Relaxed structures from a DFT study of NiCl2 adsorbed on Si-terminated NiSi2(111) precovered with 3.5 N(CH3)2 per nm²

They can include metastable forms and reference structures, such as a clean host or a free molecule. Learned potentials proposed many of the starting structures, and made any amorphous part.

A slab (C8Cl2H24N4Ni37Si72), relaxed in rev-vdW-DF2 with the first 54 atoms held:
147
Lattice="11.5344 0 0 -5.7672 9.9891 0 0 0 27.5" pbc="T T F"
Si 0 2.22 6
Si 3.845 2.22 6
Si 7.69 2.22 6
Si -1.922 5.55 6
Si 1.922 5.55 6
Si 5.767 5.55 6
Si -3.845 8.879 6
Si 0 8.879 6
Si 3.845 8.879 6
Ni 1.922 1.11 6.785
Ni 5.767 1.11 6.785
Ni 9.612 1.11 6.785
Ni 0 4.44 6.785
Ni 3.845 4.44 6.785
Ni 7.69 4.44 6.785
Ni -1.922 7.769 6.785
Ni 1.922 7.769 6.785
Ni 5.767 7.769 6.785
Si 0 0 7.57
Si 3.845 0 7.57
Si 7.69 0 7.57
Si -1.922 3.33 7.57
Si 1.922 3.33 7.57
Si 5.767 3.33 7.57
Si -3.845 6.659 7.57
Si 0 6.659 7.57
Si 3.845 6.659 7.57
Si 1.922 1.11 9.139
Si 5.767 1.11 9.139
Si 9.612 1.11 9.139
Si 0 4.44 9.139
Si 3.845 4.44 9.139
Si 7.69 4.44 9.139
Si -1.922 7.769 9.139
Si 1.922 7.769 9.139
Si 5.767 7.769 9.139
Ni 0 0 9.924
Ni 3.845 0 9.924
Ni 7.69 0 9.924
Ni -1.922 3.33 9.924
Ni 1.922 3.33 9.924
Ni 5.767 3.33 9.924
Ni -3.845 6.659 9.924
Ni 0 6.659 9.924
Ni 3.845 6.659 9.924
Si 0 2.22 10.709
Si 3.845 2.22 10.709
Si 7.69 2.22 10.709
Si -1.922 5.55 10.709
Si 1.922 5.55 10.709
Si 5.767 5.55 10.709
Si -3.845 8.879 10.709
Si 0 8.879 10.709
Si 3.845 8.879 10.709
Si -1.882 3.323 12.281
Si 1.95 3.312 12.289
Si 5.786 3.325 12.282
Si 3.852 6.647 12.296
Si -3.815 6.658 12.295
Si 0.043 6.65 12.29
Si -5.742 9.966 12.296
Si -1.895 9.972 12.295
Si 1.943 9.968 12.28
Ni 0.032 2.197 13.045
Ni 3.876 2.208 13.048
Ni 7.722 2.206 13.012
Ni -1.874 5.556 13.023
Ni 5.781 5.551 13.029
Ni -3.814 8.866 13.048
Ni 3.857 8.863 13.047
Ni 1.95 5.519 13.078
Ni 0.029 8.861 13.057
Si 5.797 1.093 13.835
Si 9.644 1.089 13.845
Si 7.723 4.447 13.765
Si 1.955 1.093 13.881
Si 0.018 4.419 13.875
Si 3.878 4.426 13.894
Si 1.94 7.738 13.901
Si -1.892 7.764 13.922
Si 5.784 7.768 13.861
Si 7.761 2.247 15.373
Si -1.833 5.567 15.447
Si 0.054 2.159 15.474
Si 3.915 2.195 15.472
Si 1.947 5.509 15.541
Si 5.767 5.57 15.458
Si 3.841 8.847 15.509
Si -3.826 8.865 15.536
Si 0.026 8.88 15.512
Ni 7.739 4.522 15.986
Ni 5.869 1.137 16.093
Ni 9.638 1.104 16.125
Ni 5.767 7.781 16.119
Ni 2.009 1.071 16.159
Ni 0.009 4.371 16.152
Ni 3.917 4.406 16.189
Ni 1.922 7.715 16.18
Ni -1.883 7.774 16.22
Si 1.955 3.285 16.896
Si 5.959 3.325 16.941
Si 7.69 6.645 16.938
Si 1.967 9.973 16.898
Si 9.516 3.324 16.963
Si 3.922 0.015 17.082
Si 11.517 0.013 17.063
Si -0.02 6.612 17.112
Si 3.854 6.602 17.102
Ni 7.741 3.894 18.324
N 0.008 0.16 18.791
N 4.33 0.349 18.75
H 1.75 5.209 18.837
N -0.036 6.324 18.832
N 3.829 6.588 18.842
H 0.045 8.824 18.877
H 9.769 1.301 19
H 3.021 1.991 18.997
Cl 7.247 6.284 19.032
H 3.226 8.612 18.951
H -3.931 9.097 18.968
H 4.478 4.597 19.091
H -1.819 7.369 19.244
C 3.94 1.573 19.433
H 4.743 2.334 19.376
C -0.288 9.726 19.406
H 6.326 0.45 19.463
C 0.866 5.378 19.46
C 10.647 0.994 19.579
H 0.366 4.404 19.641
C 3.497 7.777 19.611
C -4.68 9.597 19.594
C 4.197 5.468 19.695
C -1.153 6.633 19.708
H -0.37 1.907 19.936
H -1.737 5.724 19.942
H 1.592 0.411 20.159
Cl 7.741 2.924 20.216
H 4.355 8.088 20.233
H 5.05 5.729 20.344
H 2.641 7.58 20.283
H -5.065 8.861 20.323
H 3.356 5.183 20.353
H 1.199 5.772 20.436
H -0.556 9.443 20.44
H 10.292 0.445 20.469
H 3.765 1.363 20.503
H -0.777 7.045 20.663

A slab (C8Cl2H24N4Ni37Si72), relaxed in rev-vdW-DF2 with the first 54 atoms held:
147
Lattice="11.5344 0 0 -5.7672 9.9891 0 0 0 27.5" pbc="T T F"
Si 0 2.22 6
Si 3.845 2.22 6
Si 7.69 2.22 6
Si -1.922 5.55 6
Si 1.922 5.55 6
Si 5.767 5.55 6
Si -3.845 8.879 6
Si 0 8.879 6
Si 3.845 8.879 6
Ni 1.922 1.11 6.785
Ni 5.767 1.11 6.785
Ni 9.612 1.11 6.785
Ni 0 4.44 6.785
Ni 3.845 4.44 6.785
Ni 7.69 4.44 6.785
Ni -1.922 7.769 6.785
Ni 1.922 7.769 6.785
Ni 5.767 7.769 6.785
Si 0 0 7.57
Si 3.845 0 7.57
Si 7.69 0 7.57
Si -1.922 3.33 7.57
Si 1.922 3.33 7.57
Si 5.767 3.33 7.57
Si -3.845 6.659 7.57
Si 0 6.659 7.57
Si 3.845 6.659 7.57
Si 1.922 1.11 9.139
Si 5.767 1.11 9.139
Si 9.612 1.11 9.139
Si 0 4.44 9.139
Si 3.845 4.44 9.139
Si 7.69 4.44 9.139
Si -1.922 7.769 9.139
Si 1.922 7.769 9.139
Si 5.767 7.769 9.139
Ni 0 0 9.924
Ni 3.845 0 9.924
Ni 7.69 0 9.924
Ni -1.922 3.33 9.924
Ni 1.922 3.33 9.924
Ni 5.767 3.33 9.924
Ni -3.845 6.659 9.924
Ni 0 6.659 9.924
Ni 3.845 6.659 9.924
Si 0 2.22 10.709
Si 3.845 2.22 10.709
Si 7.69 2.22 10.709
Si -1.922 5.55 10.709
Si 1.922 5.55 10.709
Si 5.767 5.55 10.709
Si -3.845 8.879 10.709
Si 0 8.879 10.709
Si 3.845 8.879 10.709
Si -1.905 3.312 12.296
Si 1.947 3.303 12.294
Si 5.796 3.306 12.283
Si -3.81 6.65 12.28
Si 0.021 6.652 12.295
Si 3.858 6.654 12.288
Si -5.743 9.972 12.289
Si -1.883 9.958 12.29
Si 1.944 9.976 12.298
Ni 0.023 2.201 13.036
Ni 3.89 2.175 13.035
Ni 1.932 5.532 13.026
Ni 5.799 5.542 13.006
Ni -3.808 8.863 13.047
Ni 7.702 2.2 13.06
Ni -1.893 5.537 13.05
Ni 0.038 8.862 13.071
Ni 3.868 8.868 13.05
Si 3.866 4.412 13.765
Si 7.714 4.423 13.847
Si 5.799 7.76 13.84
Si 1.956 1.095 13.852
Si 9.625 1.102 13.872
Si 0.017 4.422 13.876
Si -1.888 7.761 13.894
Si 1.953 7.75 13.884
Si 5.801 1.079 13.954
Si 5.778 5.521 15.369
Si 3.898 2.135 15.469
Si 0.015 2.204 15.472
Si 7.707 2.19 15.543
Si -1.9 5.524 15.51
Si 1.918 5.533 15.463
Si -3.8 8.858 15.467
Si 3.88 8.872 15.485
Si 0.059 8.843 15.575
Ni 3.825 4.365 15.986
Ni 1.948 1.085 16.111
Ni 9.651 1.108 16.131
Ni 0.016 4.412 16.144
Ni 7.671 4.426 16.121
Ni 5.801 7.736 16.117
Ni -1.885 7.75 16.168
Ni 2.007 7.714 16.156
Ni 5.804 1.076 16.284
Si 0.025 -0.001 16.907
Si 1.958 3.308 16.908
Si 3.956 6.517 16.925
Si -3.83 6.638 16.885
Si 5.721 3.405 16.987
Si 9.556 3.348 17.07
Si 0.04 6.668 17.102
Si 1.987 9.928 17.109
Si -1.906 9.968 17.123
Ni 4.378 4.734 18.324
H 3.781 8.294 18.7
H -3.807 8.549 18.709
N 3.509 0.006 18.831
N 9.454 3.376 18.805
N 0.084 6.753 18.837
N 2.339 9.845 18.814
H -0.301 2.253 18.996
H 7.622 4.425 18.974
H 2.184 6.554 19.02
Cl 2.312 3.447 19.05
H -2 6.986 19.08
H 4.873 1.527 19.341
H 6.868 1.483 19.32
C 3.507 9.153 19.328
C -3.436 9.343 19.375
H 4.389 9.826 19.379
H 1.507 0.08 19.532
C -0.965 2.889 19.601
C 8.443 4.06 19.601
C 1.29 6.669 19.644
C -1.076 7.002 19.672
C 4.184 0.825 19.824
C 7.538 0.76 19.798
H -0.363 3.721 20.008
H -2.664 4.921 20.139
Cl 5.185 5.48 20.143
H 1.4 7.586 20.25
H -0.99 7.986 20.167
H 8.339 1.318 20.308
H 1.244 5.807 20.333
H 3.312 8.77 20.343
H 3.452 1.414 20.397
H 8.017 3.383 20.361
H -3.203 8.88 20.35
H 4.747 0.195 20.538
H 10.205 2.287 20.453
H -1.144 6.236 20.466
H 6.977 0.202 20.57

A slab (C8Cl2H24N4Ni37Si72), relaxed in rev-vdW-DF2 with the first 54 atoms held:
147
Lattice="11.5344 0 0 -5.7672 9.9891 0 0 0 27.5" pbc="T T F"
Si 0 2.22 6
Si 3.845 2.22 6
Si 7.69 2.22 6
Si -1.922 5.55 6
Si 1.922 5.55 6
Si 5.767 5.55 6
Si -3.845 8.879 6
Si 0 8.879 6
Si 3.845 8.879 6
Ni 1.922 1.11 6.785
Ni 5.767 1.11 6.785
Ni 9.612 1.11 6.785
Ni 0 4.44 6.785
Ni 3.845 4.44 6.785
Ni 7.69 4.44 6.785
Ni -1.922 7.769 6.785
Ni 1.922 7.769 6.785
Ni 5.767 7.769 6.785
Si 0 0 7.57
Si 3.845 0 7.57
Si 7.69 0 7.57
Si -1.922 3.33 7.57
Si 1.922 3.33 7.57
Si 5.767 3.33 7.57
Si -3.845 6.659 7.57
Si 0 6.659 7.57
Si 3.845 6.659 7.57
Si 1.922 1.11 9.139
Si 5.767 1.11 9.139
Si 9.612 1.11 9.139
Si 0 4.44 9.139
Si 3.845 4.44 9.139
Si 7.69 4.44 9.139
Si -1.922 7.769 9.139
Si 1.922 7.769 9.139
Si 5.767 7.769 9.139
Ni 0 0 9.924
Ni 3.845 0 9.924
Ni 7.69 0 9.924
Ni -1.922 3.33 9.924
Ni 1.922 3.33 9.924
Ni 5.767 3.33 9.924
Ni -3.845 6.659 9.924
Ni 0 6.659 9.924
Ni 3.845 6.659 9.924
Si 0 2.22 10.709
Si 3.845 2.22 10.709
Si 7.69 2.22 10.709
Si -1.922 5.55 10.709
Si 1.922 5.55 10.709
Si 5.767 5.55 10.709
Si -3.845 8.879 10.709
Si 0 8.879 10.709
Si 3.845 8.879 10.709
Si -1.907 3.317 12.286
Si 1.941 3.306 12.288
Si 5.798 3.307 12.285
Si -3.834 6.663 12.29
Si 0.007 6.662 12.286
Si 3.867 6.654 12.282
Si -5.737 9.972 12.297
Si -1.89 9.958 12.298
Si 1.966 9.968 12.296
Ni 0.017 2.204 13.039
Ni 3.877 2.181 13.015
Ni 7.714 2.201 13.044
Ni -1.921 5.546 13.04
Ni 1.928 5.549 13.016
Ni 5.789 5.541 13.033
Ni -3.822 8.876 13.064
Ni 0.049 8.872 13.066
Ni 3.895 8.853 13.065
Si 0.011 4.428 13.81
Si 3.853 4.418 13.764
Si 1.939 1.104 13.893
Si 5.797 1.095 13.894
Si 9.633 1.081 13.869
Si 7.699 4.421 13.86
Si 5.81 7.748 13.934
Si -1.897 7.771 13.858
Si 1.973 7.762 13.897
Si 3.901 2.151 15.437
Si -1.944 5.536 15.449
Si 1.93 5.541 15.396
Si 5.787 5.503 15.444
Si 0.032 2.205 15.481
Si 7.734 2.156 15.486
Si 3.94 8.82 15.55
Si 0.076 8.871 15.524
Si -3.812 8.875 15.582
Ni 3.811 4.382 15.98
Ni 9.671 1.07 16.122
Ni -0.005 4.441 16.065
Ni 7.675 4.377 16.128
Ni -1.858 7.765 16.115
Ni 1.952 1.13 16.168
Ni 5.81 1.099 16.176
Ni 2.027 7.717 16.198
Ni 5.853 7.679 16.248
Si 0.054 6.643 16.849
Si 9.62 3.298 16.884
Si 1.951 3.365 16.958
Si 5.683 3.37 17.025
Si 3.93 6.465 17.047
Si -3.707 6.609 17.062
Si 1.977 9.928 17.07
Si -1.939 9.977 17.078
Si 5.77 9.955 17.11
Ni 4.046 4.354 18.351
N 7.768 0.046 18.803
N 11.441 0.013 18.843
H 7.843 2.165 18.837
N -3.436 6.294 18.764
H -1.318 6.283 18.839
N -1.978 9.905 18.807
H -0.942 1.945 18.945
Cl 1.525 4.013 19.006
H -0.466 8.436 18.959
H 2.267 1.346 19.052
H 6.025 6.089 19.134
H 2.432 8 19.134
H -2.08 4.705 19.166
H -4.649 8.313 19.226
C -2.188 5.805 19.31
C 7.489 1.323 19.457
C 3.025 0.827 19.647
C -0.537 1.166 19.607
C 6.988 5.825 19.584
C -1.111 9.055 19.599
H 6.414 1.481 19.651
H 7.016 4.729 19.691
C 2.286 8.929 19.704
C 6.05 8.866 19.675
H 5.209 8.166 19.827
H 3.676 1.579 20.123
H 0.295 1.608 20.185
H -1.716 8.391 20.243
H 10.206 0.879 20.32
H 3.199 9.124 20.292
H -0.47 9.666 20.257
H 2.519 0.256 20.445
H 8.022 1.376 20.42
Cl 4.575 4.002 20.4
H -2.154 6.003 20.396
H 1.462 8.765 20.42
H 7.039 6.265 20.596
H -5.16 9.223 20.666

A slab (C8Cl2H24N4Ni37Si72), relaxed in rev-vdW-DF2 with the first 54 atoms held:
147
Lattice="11.5344 0 0 -5.7672 9.9891 0 0 0 27.5" pbc="T T F"
Si 0 2.22 6
Si 3.845 2.22 6
Si 7.69 2.22 6
Si -1.922 5.55 6
Si 1.922 5.55 6
Si 5.767 5.55 6
Si -3.845 8.879 6
Si 0 8.879 6
Si 3.845 8.879 6
Ni 1.922 1.11 6.785
Ni 5.767 1.11 6.785
Ni 9.612 1.11 6.785
Ni 0 4.44 6.785
Ni 3.845 4.44 6.785
Ni 7.69 4.44 6.785
Ni -1.922 7.769 6.785
Ni 1.922 7.769 6.785
Ni 5.767 7.769 6.785
Si 0 0 7.57
Si 3.845 0 7.57
Si 7.69 0 7.57
Si -1.922 3.33 7.57
Si 1.922 3.33 7.57
Si 5.767 3.33 7.57
Si -3.845 6.659 7.57
Si 0 6.659 7.57
Si 3.845 6.659 7.57
Si 1.922 1.11 9.139
Si 5.767 1.11 9.139
Si 9.612 1.11 9.139
Si 0 4.44 9.139
Si 3.845 4.44 9.139
Si 7.69 4.44 9.139
Si -1.922 7.769 9.139
Si 1.922 7.769 9.139
Si 5.767 7.769 9.139
Ni 0 0 9.924
Ni 3.845 0 9.924
Ni 7.69 0 9.924
Ni -1.922 3.33 9.924
Ni 1.922 3.33 9.924
Ni 5.767 3.33 9.924
Ni -3.845 6.659 9.924
Ni 0 6.659 9.924
Ni 3.845 6.659 9.924
Si 0 2.22 10.709
Si 3.845 2.22 10.709
Si 7.69 2.22 10.709
Si -1.922 5.55 10.709
Si 1.922 5.55 10.709
Si 5.767 5.55 10.709
Si -3.845 8.879 10.709
Si 0 8.879 10.709
Si 3.845 8.879 10.709
Si -1.881 3.309 12.293
Si 1.948 3.318 12.294
Si 5.799 3.304 12.28
Si 3.856 6.644 12.281
Si -3.808 6.65 12.282
Si 0.034 6.659 12.294
Si -5.752 9.973 12.296
Si -1.902 9.976 12.288
Si 1.937 9.962 12.295
Ni 0.032 2.203 13.044
Ni 3.88 2.205 13.049
Ni 7.727 2.188 13.031
Ni -1.87 5.536 13.026
Ni 5.791 5.539 13.009
Ni -3.824 8.866 13.047
Ni 3.855 8.855 13.048
Ni 1.941 5.536 13.058
Ni 0.013 8.876 13.073
Si 3.866 4.428 13.836
Si 7.73 4.421 13.768
Si 5.784 7.764 13.843
Si 1.952 1.099 13.868
Si 5.806 1.099 13.901
Si 9.644 1.083 13.877
Si 0.035 4.42 13.92
Si -1.902 7.748 13.871
Si 1.925 7.755 13.904
Si 5.847 5.525 15.373
Si 7.759 2.141 15.465
Si 0.054 2.172 15.518
Si 3.916 2.212 15.472
Si -1.833 5.537 15.454
Si 1.97 5.5 15.52
Si 0.022 8.844 15.541
Si 3.847 8.825 15.505
Si -3.833 8.88 15.477
Ni 7.802 4.375 15.989
Ni 9.678 1.038 16.145
Ni 1.992 1.121 16.137
Ni 3.944 4.433 16.094
Ni -1.933 7.734 16.145
Ni 5.805 7.73 16.117
Ni 5.84 1.107 16.202
Ni 0.058 4.396 16.216
Ni 1.919 7.723 16.181
Si 9.637 3.275 16.941
Si 5.876 3.418 16.944
Si 7.666 6.531 16.93
Si 3.893 6.635 16.906
Si -1.897 9.971 16.895
Si -5.731 9.924 17.046
Si 2.002 3.301 17.074
Si -0.011 6.593 17.114
Si 1.946 9.954 17.122
Ni 7.174 4.768 18.324
N 2.429 3.449 18.764
N -0.249 6.73 18.836
H -4.299 8.142 18.827
H -0.33 8.838 18.82
N -5.49 9.882 18.769
H 1.945 5.513 18.866
N 1.981 9.929 18.863
H 3.16 1.484 19
Cl 8.948 3.302 19.034
H 3.554 8.507 18.954
H 6.362 1.503 19.15
H 10.367 1.343 19.222
H -0.238 4.668 19.28
C 2.538 4.759 19.4
H 3.592 5.095 19.437
C -4.469 9.067 19.397
C 3.25 2.474 19.465
H 4.318 2.772 19.462
C -0.602 7.991 19.459
H -3.499 9.599 19.483
C -0.227 0.956 19.626
C 2.785 8.957 19.597
C 6.968 0.801 19.739
H 0.486 1.798 19.721
C -0.502 5.625 19.744
H -1.687 8.041 19.675
H -1.566 5.596 20.038
H 2.16 8.141 20.008
Cl 6.261 5.471 20.116
H 6.291 0.211 20.382
H 7.629 1.386 20.401
H 2.169 4.699 20.439
H -0.065 8.095 20.419
H -4.795 8.771 20.408
H 3.298 9.451 20.438
H 2.928 2.401 20.52
H 11.112 0.557 20.636
H 0.097 5.753 20.665

A slab (C8Cl2H24N4Ni37Si72, net moment 1.5 μB), relaxed in rev-vdW-DF2 with the first 54 atoms held:
147
Lattice="11.5344 0 0 -5.7672 9.9891 0 0 0 32.5" pbc="T T F"
Si 0 2.22 6
Si 3.845 2.22 6
Si 7.69 2.22 6
Si -1.922 5.55 6
Si 1.922 5.55 6
Si 5.767 5.55 6
Si -3.845 8.879 6
Si 0 8.879 6
Si 3.845 8.879 6
Ni 1.922 1.11 6.785
Ni 5.767 1.11 6.785
Ni 9.612 1.11 6.785
Ni 0 4.44 6.785
Ni 3.845 4.44 6.785
Ni 7.69 4.44 6.785
Ni -1.922 7.769 6.785
Ni 1.922 7.769 6.785
Ni 5.767 7.769 6.785
Si 0 0 7.57
Si 3.845 0 7.57
Si 7.69 0 7.57
Si -1.922 3.33 7.57
Si 1.922 3.33 7.57
Si 5.767 3.33 7.57
Si -3.845 6.659 7.57
Si 0 6.659 7.57
Si 3.845 6.659 7.57
Si 1.922 1.11 9.139
Si 5.767 1.11 9.139
Si 9.612 1.11 9.139
Si 0 4.44 9.139
Si 3.845 4.44 9.139
Si 7.69 4.44 9.139
Si -1.922 7.769 9.139
Si 1.922 7.769 9.139
Si 5.767 7.769 9.139
Ni 0 0 9.924
Ni 3.845 0 9.924
Ni 7.69 0 9.924
Ni -1.922 3.33 9.924
Ni 1.922 3.33 9.924
Ni 5.767 3.33 9.924
Ni -3.845 6.659 9.924
Ni 0 6.659 9.924
Ni 3.845 6.659 9.924
Si 0 2.22 10.709
Si 3.845 2.22 10.709
Si 7.69 2.22 10.709
Si -1.922 5.55 10.709
Si 1.922 5.55 10.709
Si 5.767 5.55 10.709
Si -3.845 8.879 10.709
Si 0 8.879 10.709
Si 3.845 8.879 10.709
Si -1.9 3.319 12.289
Si 1.944 3.314 12.283
Si 5.791 3.314 12.281
Si -3.817 6.644 12.286
Si 0.023 6.643 12.293
Si 3.865 6.641 12.288
Si -5.736 9.971 12.281
Si -1.89 9.972 12.289
Si 1.952 9.97 12.284
Ni 0.026 2.202 13.039
Ni 3.871 2.208 13.047
Ni 7.714 2.2 13.044
Ni 5.791 5.533 13.042
Ni 0.035 8.861 13.047
Ni 3.877 8.864 13.05
Ni -1.898 5.54 13.053
Ni 1.939 5.527 13.054
Ni -3.81 8.861 13.054
Si 1.951 1.095 13.851
Si 5.789 1.089 13.86
Si 9.64 1.098 13.86
Si 0.012 4.421 13.872
Si 3.871 4.43 13.862
Si 7.717 4.42 13.852
Si 1.955 7.746 13.861
Si -1.881 7.756 13.885
Si 5.798 7.751 13.856
Si 0.033 2.194 15.452
Si 3.885 2.189 15.457
Si 7.732 2.183 15.457
Si -1.885 5.507 15.513
Si 1.952 5.516 15.5
Si 5.804 5.532 15.453
Si 0.071 8.826 15.497
Si -3.761 8.857 15.477
Si 3.916 8.854 15.47
Ni 1.957 1.091 16.115
Ni 5.798 1.071 16.138
Ni 9.654 1.088 16.142
Ni 0.024 4.4 16.147
Ni 3.888 4.412 16.145
Ni 7.718 4.406 16.12
Ni 2.01 7.738 16.123
Ni 5.843 7.751 16.122
Ni -1.843 7.737 16.166
Si 1.95 3.299 16.91
Si 5.815 3.299 16.871
Si -3.793 6.629 16.911
Si 1.959 9.948 16.907
Si -5.72 9.974 16.912
Si 3.901 6.608 17.022
Si -1.871 9.97 17.021
Si 9.637 3.264 17.063
Si 0.06 6.585 17.056
N 3.672 0.141 18.736
N 9.48 3.293 18.791
N 0.278 6.605 18.774
N 4.075 6.704 18.753
H -2.04 5.408 18.923
H -3.26 8.383 18.946
H -0.22 8.656 18.946
H 3.437 8.713 18.862
H 5.03 1.732 19.01
H 9.56 1.205 19.088
H 0.656 4.54 19.07
H 4.641 4.696 19.072
C 4.051 7.994 19.426
C 4.149 1.287 19.498
C -2.357 4.529 19.502
C 0.855 5.51 19.545
C 4.746 5.681 19.547
C 0.221 7.844 19.538
H 5.069 8.421 19.535
C -3.092 9.347 19.452
H -4.06 9.881 19.52
H 3.367 2.065 19.601
C 9.23 2.113 19.61
H 8.091 4.617 19.707
H 1.947 5.633 19.657
H 5.826 5.903 19.663
H 8.151 2.009 19.845
H 1.231 8.155 19.867
H -0.396 7.698 20.443
H 3.619 7.885 20.436
H 4.432 0.967 20.517
H -1.826 4.545 20.469
H -2.743 9.149 20.479
H 9.786 2.195 20.559
H 0.407 5.497 20.553
H 4.297 5.632 20.555
Cl 1.114 2.268 21.502
Ni 0.304 3.85 22.568
Cl -0.568 5.544 23.358

A slab (C8H24N4Ni36Si72), relaxed in rev-vdW-DF2 with the first 54 atoms held:
144
Lattice="11.5344 0 0 -5.7672 9.9891 0 0 0 27.5" pbc="T T F"
Si 0 2.22 6
Si 3.845 2.22 6
Si 7.69 2.22 6
Si -1.922 5.55 6
Si 1.922 5.55 6
Si 5.767 5.55 6
Si -3.845 8.879 6
Si 0 8.879 6
Si 3.845 8.879 6
Ni 1.922 1.11 6.785
Ni 5.767 1.11 6.785
Ni 9.612 1.11 6.785
Ni 0 4.44 6.785
Ni 3.845 4.44 6.785
Ni 7.69 4.44 6.785
Ni -1.922 7.769 6.785
Ni 1.922 7.769 6.785
Ni 5.767 7.769 6.785
Si 0 0 7.57
Si 3.845 0 7.57
Si 7.69 0 7.57
Si -1.922 3.33 7.57
Si 1.922 3.33 7.57
Si 5.767 3.33 7.57
Si -3.845 6.659 7.57
Si 0 6.659 7.57
Si 3.845 6.659 7.57
Si 1.922 1.11 9.139
Si 5.767 1.11 9.139
Si 9.612 1.11 9.139
Si 0 4.44 9.139
Si 3.845 4.44 9.139
Si 7.69 4.44 9.139
Si -1.922 7.769 9.139
Si 1.922 7.769 9.139
Si 5.767 7.769 9.139
Ni 0 0 9.924
Ni 3.845 0 9.924
Ni 7.69 0 9.924
Ni -1.922 3.33 9.924
Ni 1.922 3.33 9.924
Ni 5.767 3.33 9.924
Ni -3.845 6.659 9.924
Ni 0 6.659 9.924
Ni 3.845 6.659 9.924
Si 0 2.22 10.709
Si 3.845 2.22 10.709
Si 7.69 2.22 10.709
Si -1.922 5.55 10.709
Si 1.922 5.55 10.709
Si 5.767 5.55 10.709
Si -3.845 8.879 10.709
Si 0 8.879 10.709
Si 3.845 8.879 10.709
Si -1.902 3.318 12.285
Si 1.951 3.313 12.278
Si 5.794 3.309 12.28
Si -3.815 6.643 12.28
Si 0.027 6.647 12.289
Si 3.869 6.645 12.278
Si -5.736 9.969 12.279
Si -1.889 9.967 12.289
Si 1.948 9.972 12.29
Ni 0.023 2.203 13.035
Ni 3.878 2.2 13.049
Ni 5.795 5.532 13.041
Ni 0.033 8.86 13.049
Ni 3.876 8.864 13.05
Ni 7.713 2.201 13.055
Ni -1.894 5.54 13.056
Ni 1.949 5.531 13.051
Ni -3.807 8.855 13.056
Si 1.949 1.093 13.832
Si 0.022 4.422 13.847
Si 3.874 4.419 13.848
Si 5.793 1.081 13.884
Si 9.636 1.097 13.851
Si 7.72 4.422 13.854
Si -1.881 7.758 13.897
Si 1.952 7.754 13.856
Si 5.801 7.753 13.852
Si 0.024 2.21 15.438
Si 5.814 5.519 15.42
Si 3.882 2.178 15.457
Si 7.719 2.174 15.496
Si -1.874 5.526 15.498
Si 1.973 5.529 15.458
Si 0.059 8.835 15.53
Si -3.784 8.857 15.468
Si 3.904 8.859 15.457
Ni 1.94 1.091 16.09
Ni 9.656 1.089 16.114
Ni 0.052 4.423 16.108
Ni 3.9 4.405 16.139
Ni 7.728 4.41 16.141
Ni 1.999 7.745 16.118
Ni 5.828 7.731 16.145
Ni 5.79 1.066 16.175
Ni -1.865 7.751 16.197
Si 1.939 3.298 16.867
Si 5.81 3.3 16.885
Si -3.793 6.634 16.888
Si 3.89 6.63 16.876
Si -5.742 9.982 16.882
Si 9.624 3.306 17.014
Si 0.049 6.619 17.045
Si -1.906 9.979 17.047
Si 1.943 9.955 17.037
N 3.496 0.203 18.753
H -0.29 1.902 18.827
N -1.841 3.331 18.759
H 1.718 5.043 18.778
N 0.244 6.557 18.783
H 3.568 8.448 18.812
N 2.091 9.956 18.777
H 4.422 2.096 18.892
H -3.371 8.397 18.953
H 6.454 1.498 19.087
H 8.103 4.676 19.084
H -1.236 7.986 19.182
C 3.683 1.478 19.422
C -0.716 2.712 19.44
C 1.389 5.901 19.386
C 3.199 9.281 19.429
C -3.269 9.383 19.43
H -4.268 9.869 19.411
H 2.735 2.055 19.463
H 2.254 6.584 19.498
C 7.241 0.966 19.634
C 9.005 4.308 19.591
H 4.048 9.968 19.616
H 0.09 3.439 19.655
C -0.371 7.529 19.671
H -1.878 5.172 19.82
H 0.335 8.338 19.936
H 7.984 1.708 19.977
H -1.048 2.275 20.4
H 1.118 5.525 20.389
H 2.872 8.868 20.401
H 6.791 0.487 20.525
H 4.032 1.32 20.459
H 8.703 3.842 20.547
H -2.985 9.234 20.488
H -0.704 7.037 20.605
